First-principles data

substitutional As on Si site 2 (2 Ge and 2 Si neighbors) in layer 3 of the a-Ti<sub>0.50</sub>(Si,Ge)0.50/Si<sub>0.5</sub>Ge<sub>0.5</sub> interface (sample 12); HSE06 (our DFT code, unrelaxed); dopant segregation energy referenced to the bulk -0.693 eV; change in electron barrier height (ΔΦ<sub>B</sub>,n) -1.07 eV
O* on the Ti(0001)-supported Al monolayer with -1.4% applied strain; PET-MAD (a learned potential); O adsorption energy at 1/4 ML coverage -5.38 eV; differential adsorption energy of oxygen on going from 1/4 to 1/2 monolayer -5.59 eV; differential O adsorption energy from 1/2 to 1 ML -6.29 eV; O–surface stretching frequency at 1/4 ML 342 cm⁻¹
Ge hopping along Ge(for Si⁴⁺)-S(for O)-Si⁴⁺ in amorphous SiO2, model G (across 21: Si-O-Si 130°); PET-MAD (a learned potential); energy change ΔE of the diffusion jump 1.26 eV; E<sub>mig</sub> 1.58 eV
Ge migration along Si⁰–C–CH<sub>2</sub> (C replacing Si¹⁺, CH<sub>2</sub> replacing O) at the Si(110)/SiO<sub>2</sub> interface under +1.4% strain (model A, entry 46, Si–Si bond length 2.36 Å, Si–O–Si bond angle 146°); DFT-HSE06; energy change ΔE of the diffusion jump 0.372 eV; E<sub>mig</sub> 1.81 eV
a (11-21) grain boundary in Ru with O in hole 1; PET-MAD (a learned potential); segregation energy normalised per defect -0.647 eV; E<sub>GB</sub> 0.187 J/m^2; volume expansion per unit boundary area 0.394 Å
O/W(110) after exposure to 50 L of O<sub>2</sub> at 350 K; the mean of r2SCAN and BEEF-vdW; ΔE<sub>ads</sub> for the last O atoms to adsorb -3.38 eV; E<sub>ads</sub>,avg(O) -3.88 eV
oxygen on a monolayer of V on Ir(111); r2SCAN (our DFT code); O adsorption energy at 1/4 ML coverage -6.15 eV; differential adsorption energy of oxygen on going from 1/4 to 1/2 monolayer -5.32 eV; differential O adsorption energy from 1/2 to 1 ML -4.10 eV; adsorbate-induced work function change at 1/4 ML -0.14 eV; O–surface stretching frequency at 1/4 ML 530 cm⁻¹
Cu Σ5(210) GB + O_i (site 1, ×2 cell); LDA (VASP, on a learned potential's structure); segregation energy normalised per defect -1.27 eV; E<sub>GB</sub> 0.396 J/m^2
a (10-15) grain boundary in Ru with its tight atom taken out, in a 2-fold cell; DFT-r2SCAN; segregation energy normalised per defect -1.55 eV; E<sub>GB</sub> 2.18 J/m^2; volume expansion per unit boundary area 0.283 Å; specific resistance AR 0.7223 fΩ m²
Be hopping along O-Si⁴⁺-O in amorphous SiO2, model A (around 9: Si-O-Si 123° and 127°); PET-MAD (a learned potential); energy change ΔE of the diffusion jump -1.56 eV; E<sub>mig</sub> 0.394 eV
oxygen on a monolayer of Cu on Rh(111); PET-MAD (a learned potential); O adsorption energy at 1/4 ML coverage -2.91 eV; differential adsorption energy of oxygen on going from 1/4 to 1/2 monolayer -1.88 eV; differential O adsorption energy from 1/2 to 1 ML -0.32 eV; O–surface stretching frequency at 1/4 ML 400 cm⁻¹
B substituting for Si on the film side of the interface between Si and amorphous Ti<sub>0.50</sub>Si<sub>0.50</sub> (sample 3, site 5, coordinated by 8 Ti and 1 Si); PET-MAD (a learned potential, unrelaxed); dopant segregation energy referenced to the bulk -0.181 eV
S atom diffusing along Si⁰–Si²⁺–O at the interface of SiO<sub>2</sub> with (001)-oriented Si (model A, entry no. 15, Si–Si length 2.34 Å, Si–O–Si angle 138°); r2SCAN (VASP, relaxed); energy change ΔE of the diffusion jump 2.40 eV; E<sub>mig</sub> 2.40 eV
Se substituting for Si on the film side of the interface between Si and amorphous Ti<sub>0.33</sub>Si<sub>0.67</sub> (sample 2, site 1, coordinated by 2 Ti and 3 Si); PET-MAD (a learned potential, unrelaxed); dopant segregation energy referenced to the bulk -1.26 eV
Si/amorphous Ti<sub>0.62</sub>Si<sub>0.38</sub> interface (sample 1) with C in place of Si at site 3 of layer 2 (neighboring atoms: 1 Ti and 4 Si); a tunnelling model on HSE06 with spin–orbit coupling; log10 of the specific contact resistivity in Ω·cm² -8.85
oxygen adsorbed on Hf(0001) strained by +1.5%; the mean of r2SCAN and BEEF-vdW; O adsorption energy at 1/4 ML coverage -6.28 eV; O–surface stretching frequency at 1/4 ML 426 cm⁻¹; surface–subsurface layer swap energy with adsorbed O 0.00 eV/atom
reaction in which Al(OH) inserts into the bond between H<sub>3</sub>Ge and NHSiH<sub>3</sub>; CCSD(T) (PySCF, jul-cc-pV(D+d)Z); BE of the complex 31.80 kJ/mol; insertion barrier ΔE‡ 45.57 kJ/mol; product energy relative to separated reactants -166.63 kJ/mol
a-Ti<sub>0.50</sub>Si<sub>0.50</sub>/Si interface model 11 with As_Si in plane 5 (site 1, 4 Si in the first shell); r2SCAN (VASP, relaxed); dopant segregation energy referenced to the bulk -0.23 eV; change in electron barrier height (ΔΦ<sub>B</sub>,n) -0.565 eV; dopant-induced volume change ΔV 2.31 Å3
Σ13(510) Mo grain boundary with S substituted at the tight site; LDA (SIESTA, on a learned potential's structure, single-ζ); specific resistance AR 0.9338 fΩ m²
a Σ7(123) grain boundary in Rh with H in hole 1 and S in hole 3 and H for its roomy atom and P for its tight atom; r2SCAN (our DFT code, relaxing); segregation energy normalised per defect -0.916 eV; volume expansion per unit boundary area 1.41 Å; specific resistance AR 0.8334 fΩ m²
oxygen on a monolayer of V on Ni(111) at +5% strain; PET-MAD (a learned potential); O adsorption energy at 1/4 ML coverage -5.88 eV; differential adsorption energy of oxygen on going from 1/4 to 1/2 monolayer -5.50 eV; differential O adsorption energy from 1/2 to 1 ML -4.49 eV; O–surface stretching frequency at 1/4 ML 560 cm⁻¹
indium dopant replacing silicon at site 8 of atomic plane 4 (coordinated by 4 Si) at the interface between silicon and amorphous Ti<sub>0.50</sub>Si<sub>0.50</sub>, wide sample 9; a tunnelling model on r2SCAN (VASP, relaxed); log10 of the specific contact resistivity in Ω·cm² -9.22
Si-site B impurity in the amorphous overlayer of Ti<sub>0.50</sub>(Si,Ge)0.50/Si<sub>0.5</sub>Ge<sub>0.5</sub> contact sample #1 (site #2, neighbors Ti ×2, Ge ×3, Si ×2); PET-MAD (a learned potential, unrelaxed); dopant segregation energy referenced to the bulk -0.364 eV
Sn substituting for Si on the film side of the interface between Si and amorphous Ti<sub>0.62</sub>Si<sub>0.38</sub> (sample 1, site 7, coordinated by 7 Ti and 2 Si); PET-MAD (a learned potential, unrelaxed); dopant segregation energy referenced to the bulk 0.796 eV